Calculated properties

We ran r2SCAN+U on cubic perovskite rubidium trifluoromanganate and found that its G is 34 GPa and its Young's modulus of elasticity is 87 GPa. Measurements on it find a shear modulus of 34 GPa (cubic perovskite). We ran r2SCAN+rVV10 on TlFeO3 [P63/mmc] and found that its G is 57 GPa and its Young's modulus of elasticity is 153 GPa. We ran r2SCAN+rVV10 on ClPSi3 [C2/m] and found that its G is 19 GPa and its Young's modulus of elasticity is 49 GPa. When O5TiV2 [Cc] is calculated with r2SCAN+U, the G is 92 GPa and the Young's modulus of elasticity is 240 GPa. We ran r2SCAN on Cu2Mn2Ni [P42/m] and found that its G is 62 GPa and its Young's modulus of elasticity is 160 GPa. We ran r2SCAN on AlTi2V5 [P4/mmm] and found that its G is 73 GPa and its Young's modulus of elasticity is 185 GPa. When Co3PdSb4 [P63/mmc] is calculated with r2SCAN, the G is 63 GPa and the Young's modulus of elasticity is 158 GPa. When AlFe2 [P-3m1] is calculated with PBEsol, the G is 81 GPa and the Young's modulus of elasticity is 210 GPa. We ran r2SCAN+U on Cu3O12Os4 [C2/m] and found that its G is 21 GPa and its Young's modulus of elasticity is 59 GPa. We ran r2SCAN on Au3HgNb2V10 [Pmmm] and found that its G is 75 GPa and its Young's modulus of elasticity is 193 GPa. We ran r2SCAN on N4Ti3Zr [Cmmm] and found that its G is 183 GPa and its Young's modulus of elasticity is 451 GPa. When palladium monotelluride [P42/mmc] is calculated with r2SCAN, the G is 11 GPa and the Young's modulus of elasticity is 31 GPa. We ran r2SCAN+rVV10 on Sb2Sn2Zn [C2/m] and found that its G is 26 GPa and its Young's modulus of elasticity is 65 GPa. We ran r2SCAN on Cu8O11 [Fdd2] and found that its G is 52 GPa and its Young's modulus of elasticity is 136 GPa. We ran r2SCAN on Ca4VO5 [R-3m] and found that its G is 89 GPa and its Young's modulus of elasticity is 216 GPa. We ran r2SCAN+U on tetragonal spinel nickel(II) chromite and found that its G is 64 GPa and its Young's modulus of elasticity is 173 GPa.